{"formula": "Mo(110), with half a layer of O in threefold hollows (2×1)", "case": "surface Mo atom (bonded to 2 O and 10 Mo, and to N of the adsorbate; 1.0 Å below the adsorbate-free surface's top heavy atom) beside the adsorbed product of the step SiH3(NiPr2) → SiH3* + NiPr2*, coverage 0.89 per nm²", "xc": "PBEsol ΔSCF on r²SCAN+rVV10 geometries", "remark": "its lab check passed, but had no case like this; the product may have lower forms", "Mo 3d5/2 binding energy (referenced to the Fermi level, calibrated to one measured line) [eV]": 228.30, "Mo 3d5/2 BE shift from the substrate signal [eV]": 0.41}